Simulation summary

## ordered In$_{0.5}$Ga$_{0.5}$P$_{0.5}$As$_{0.5}$ (Pmm2), tin dopant on an indium site (Sn$_{In}$), 12.5% Sn
PBE results
calculated gap between filled and empty levels: 0.000 eV

## A-type Y$_2$O$_3$(0001) slab (P-3m1), 5.9 Å film
PBE results
surface energy: 0.7 J/m2
measured: Y2O3 (cubic, Ia-3): mean surface energy 1.66 J/m² (surface enthalpy)